Computed values

Calculations on Gd on the Sn site (GdSn) in romarchite (SnO) with DD-RSH-CAM yield a distance from the Gd atom to its nearest neighbour, O (charge +1) of 2.25 Å and a displacement of the Gd atom from the lattice site (charge +1) of 0.02 Å.
With PBE0-D3(BJ)/SMD//B3LYP-D4 with 12 explicit outer waters, we obtain for the dissociation of protonated NH2OH in water (NH3OH⁺ ⇌ NH2OH + H⁺) (ligand, in any protonation state: hydroxylamine) (remark: the method's mean absolute error on like measurements is 1.6 log units) a pKa at 25 °C of 5.7.
Calculations on the S adatom on the (111) surface of Ag (space group #225) (unreconstructed, with the B step (close-packed, with a triangular microfacet), on the vicinal (332) surface with terraces 13.2 Å wide, one S per 8.6 Å of step, with S at the step, in an hcp hollow, bonded to 1 Ag of the step's edge and 2 Ag of the terrace) with GGA-PBEsol yield a height above the unrelaxed step edge of 1.65 Å, an offset from the unrelaxed step edge towards the lower terrace of -1.52 Å and a shortest S-Ag distance of 2.39 Å.
Calculations on a Zn atom (neighbours O at 1.97, 2.01 and 2.11 Å; H at 1.66 Å; nearest metal Zn at 2.64 Å; 1.66 Å from the defect) at interstitial H (charge -1; as H on metal; nearest metals Zn at 1.7 Å, Zn at 1.9 Å, Zn at 2.3 Å, Zn at 2.8 Å and Zn at 3.0 Å) in amorphous Ga-Zn oxide (Ga:Zn = 1:1) with LAK ΔSCF on r²SCAN geometries (remark: not checked against measurements; a learned potential made the glass; usually not the lowest form at this charge; includes a lasting rearrangement of the glass; without the cell's charged background, about 0.2 eV higher per unit of positive charge) yield a core-level Zn 2p binding-energy shift (relative to its element's mean in the defect-free film) of 0.44 eV.
Calculations on thermal ALD of Rh on Rh(211) using Rh(C2H4)2(acac) and O3 (doses: 10 Pa for 2 s then 100 Pa for 10 s, with 5 s purges, acac: acetylacetonate) with a mean-field microkinetic model on rev-vdW-DF2 (worse than guessing on published processes) (remark: this model missed its lab check; every site acts as a step edge in the model; the model has no sink for the precursor's carbon, so any that stays limits growth; saturation is unsure, as dense layers rebuild the surface; self-limited growth) yield a net Rh growth per cycle (100 °C) of 1.9 atoms/nm², a net Rh growth per cycle (200 °C) of 2.5 atoms/nm², a net Rh growth per cycle (300 °C) of 3.8 atoms/nm² and a net Rh growth per cycle (400 °C) of 2.9 atoms/nm².
Calculations on a defect pair of a C self-interstitial and a H interstitial defect (C_i–H_i) in 4H-SiC (in its lowest form at each charge) with DD-r²SCAN (remark: not checked against measurements) yield a relaxation volume (charge -1, Fermi level at the valence band top) of 13.8 Å³, a relaxation volume (charge -1, Fermi level at the conduction band bottom) of 13.3 Å³, a slope of the formation energy with tensile biaxial strain in the (001) plane (charge -1, Fermi level at the valence band top) of -453 meV/%, a slope of the formation energy with tensile strain under uniaxial stress along [100] (charge -1, Fermi level at the valence band top, minimum over orientations) of -221 meV/% and a slope of the formation energy with tensile strain under uniaxial stress along [100] (charge -1, Fermi level at the valence band top, maximum over orientations) of -136 meV/%.
Calculations on Zr2Be17 (space group #166) (r2SCAN structure) with GGA-PBEsol yield a ballistic conductance per area (across the (0001) plane) of 0.421 ×10¹⁵ S/m², a ballistic conductance per area (across the (10-10) plane) of 0.406 ×10¹⁵ S/m², a ballistic conductance per area (across the (11-20) plane) of 0.396 ×10¹⁵ S/m² and a ballistic conductance per area (across the (10-11) plane) of 0.408 ×10¹⁵ S/m².
With ωB97X-D3(BJ), we obtain for gaseous SiMe2(OSiH3) (name: dimethyl(siloxo)silicon) a zero-point energy of 2.832 eV.
Calculations on the gas-phase dissociative ionization e⁻ + SiCpF → SiCp + F⁺ + 2 e⁻ with CCSD(T)//ωB97X-D3(BJ) (remark: not checked against measurements) yield a thermochemical threshold energy at 0 K of 23.64 eV.
With r²SCAN+rVV10, we obtain for tetragonal (P42/nmc) HfO2 with V on 12.5% of the cation sites and compensating vacancies on 3.12% of the cation sites (stress-free, one quasi-random Hf27V4O64 cell) (remark: not checked against measurements; the tetragonal cell is distorted, and is tetragonal only on average) a shortest edge of the pseudocubic cell of 5.028 Å, a middle edge of the pseudocubic cell of 5.036 Å and a longest edge of the pseudocubic cell of 5.228 Å.
Calculations on the aqueous conversion of [Co(C2H8N2)(H2O)4]³⁺ (octahedral, singlet, ligand bound by 2 amine N) to [Co(C2H9N2)(OH)(H2O)4]³⁺ (octahedral, singlet, ligand bound by 1 amine N, protonated at amine N) (balanced by liquid water; ligand, in any protonation state: ethylenediamine) with ωB97M-V/SMD//B3LYP-D4 with no outer waters (remark: not checked against measurements) yield a standard Gibbs energy change at 25 °C of 38.4 kJ/mol.
Calculations on a neutral missing Al atom (VAl) in AuAl2 (space group #225) (removed Al referred to the pure element) with PBEsol on rescaled r²SCAN geometries (remark: not checked against measurements) yield a formation energy of 1.94 eV.
With r²SCAN-D4//ωB97X-D3(BJ), we obtain for the gas-phase reaction e + SiOBr → SiBr + O⁺ + 2e (remark: not checked against measurements) a thermochemical threshold energy at 0 K of 19.51 eV.
With scalar-relativistic LDA, we obtain for an isolated pair of neutral H and Bi atoms (lowest electronic state found, relative to the separate atoms) (remark: not checked against measurements) an interaction energy (0.3 Å apart) of 567.9 eV, an interaction energy (0.35 Å apart) of 394.4 eV, an interaction energy (0.4 Å apart) of 280.8 eV and an interaction energy (0.45 Å apart) of 204.0 eV.
With rev-vdW-DF2//r²SCAN+rVV10, we obtain for the reaction N(surface) + 1/2 O2(g) → O(surface) + 1/2 N2(g) on initially bare cubic TaN(100), after replacing 10.4 N per nm² by O (0.77 nm² cell) (remark: not checked against measurements; a rebuilt layer, which a real surface needn't reach; the starting surface has a lower form) a mean reaction energy (from zero up to this coverage) of -2.55 eV.
With RPBE + transition-state theory with r²SCAN vibrations, we obtain for NiSi (space group #62) (stoichiometric crystal) (remark: the same calculation in r2SCAN missed its lab check on diffusion in compounds; a lower path may exist) a Arrhenius activation energy at 300 °C of the net-transport (not tracer) diffusivity of whole formula units (along a) of 3.07 eV, a log10 of the net-transport (not tracer) diffusivity of whole formula units in cm²/s at 100 °C (along a) of -41.5, a log10 of the net-transport (not tracer) diffusivity of whole formula units in cm²/s at 300 °C (along a) of -27.1 and a log10 of the net-transport (not tracer) diffusivity of whole formula units in cm²/s at 400 °C (along a) of -23.0.
Calculations on a single Ru adatom on Cu(100) covered by one pseudomorphic Ni layer with transition-state theory on PBEsol (remark: not checked against measurements; the adatom is metastable, as it's lower once it enters or rearranges the surface; the added element's arrangement is assumed) yield a rate per path of hopping in the easiest direction (25 °C) of 2.1e-09 s⁻¹, a rate per path of hopping in the easiest direction (100 °C) of 3.9e-05 s⁻¹, a rate per path of hopping in the easiest direction (250 °C) of 2.9 s⁻¹ and a rate per path of hopping in the easiest direction (400 °C) of 1400 s⁻¹.
Calculations on zb-GaN:Zr with Zr on 6.25% of cation sites and compensating cation vacancies on 2.08% (stress-free, one quasi-random Ga44Zr3N48 cell) with r²SCAN (remark: not checked against measurements) yield an energy relative to the wurtzite phase of 23.6 meV per formula unit.
Calculations on a defect pair of N on the O site and a missing In atom (NO–VIn) in bixbyite In2O3 (in its lowest form at each charge) with HSE (remark: not checked against measurements) yield a lowest principal value of the elastic dipole (positive if it expands the crystal) (charge +4, Fermi level at the valence band top) of 8.5 eV, a middle principal value of the elastic dipole (positive if it expands the crystal) (charge +4, Fermi level at the valence band top) of 15.4 eV and a highest principal value of the elastic dipole (positive if it expands the crystal) (charge +4, Fermi level at the valence band top) of 19.2 eV.
With HSE06 on r²SCAN geometries, we obtain for an O atom (neighbours In at 2.15 Å (which has 6 O), In at 2.22 Å (6 O), Zn at 2.26 Å (3 O), In at 2.45 Å (5 O), In at 2.46 Å (6 O); 2.69 Å from the defect) at an O vacancy holding one H (charge 0; as H on metal; the missing O was bonded to 1 In and 2 Zn; nearest metals Zn at 1.3 Å, Zn at 2.1 Å, In at 2.1 Å, Ga at 3.1 Å and Zn at 3.7 Å) in a-InGaZnO4 at a low density of 5.53 g/cm³ (remark: a learned potential made the glass; it may ionize in a larger cell; this form is never the stable one in HSE06) a net s spin on the atom (in its PAW sphere) of 0.017 electrons and a net p spin on the atom (in its PAW sphere) of 0.084 electrons.
Calculations on C on O's site next to a vacancy of O in HfZrO4 (space group Pc) (polar orthorhombic phase, Hf and Zr in alternate (001) planes, charge +3, spin 1/2, on the O site with 1 Hf and 2 Zr at a mean 2.11 Å and the O site with 2 Hf and 1 Zr at a mean 2.11 Å, about C1 symmetry, nucleus: Zr with 7 O at 2.09 to 2.29 Å, 3.18 Å from the atom with the most spin) with HSE (remark: the isotropic part lacks core polarization) yield an axial ⁹¹Zr hyperfine coupling b (A∥ = a + 2b) of -2.88 MHz.
With HSE, we obtain for a Si vacancy with added 2 H near the interface of SiO2 on Si(001) (model 3) (3.4 Å into the Si from interface 1) (remark: one site in one model) a net spin moment (charge state +2) of 0.00 μB.
With rev-vdW-DF2, we obtain for a single Ga-for-Si substitution 4.4 Å under the mixed Co–Si termination of CoSi(100) (remark: this method missed its lab check on pure metals; the clean slab may be magnetic) a substitution energy (Ga taken from gaseous GaH3 minus 3/2 H2, Si returned to solid Si) of -0.76 eV.
With GGA-PBEsol, we obtain for anatase TiO2:Lu (2 Lu replacing Ti, 1 O vacancy, 12-formula-unit cell) (lowest arrangement found, stress-free, space group P1, the ideal anatase cell's axes a ≤ b, single domain at 0 K and fixed strain) (remark: the same calculation in r2SCAN+rVV10 missed its lab check) a mean static permittivity of 35.8, a static permittivity along a of 53.6, a static permittivity along b of 31.6 and a static permittivity along c of 22.2.